Simulation summary

According to GGA-PBE, a (101) slab of tetragonal CoIrSi4 [P4/mmm, no. 123] (9.6 Å film) has a surface energy of 1.21 J m⁻².
According to r²SCAN, the (100) surface of marcasite-type RuAs2 [Pnnm] (11.0 Å film) (remark: doubtful: it includes the strain energy of another functional's geometry) has a surface energy of 2.18 J m⁻².
At the RPBE level, a (11-20) slab of O3-LiCoO2 (5.6 Å film) shows a surface energy of 1.87 J m⁻².
According to PET-OMat-S (machine-learned potential), a (001) slab of tetragonal Co2Cu2Al [I4/mmm, no. 139] (7.3 Å film) has a surface energy of 1.62 J m⁻².
At the r2SCAN+D3(BJ) level, the (11-20) surface of Al4P2AsSb [R3m] (4.1 Å film) (remark: doubtful: it includes the strain energy of another functional's geometry) shows a surface energy of 0.74 J m⁻².
According to MACE-MPA-0 (machine-learned potential), the (10-10) surface of hcp Y [P63/mmc] (9.3 Å film) has a surface energy of 0.07 J m⁻².
According to PET-OMat-S (machine-learned potential), a (100) slab of monoclinic PdNi5 [C2/m, no. 12] (18.6 Å film) has a surface energy of 2.12 J m⁻².
At the SevenNet-l3i5+D3(BJ) (machine-learned potential) level, a (11-20) slab of rhombohedral ordered Mg0.5Zn0.5O [R-3m, no. 166] (7.6 Å film) shows a surface energy of 2.14 J m⁻².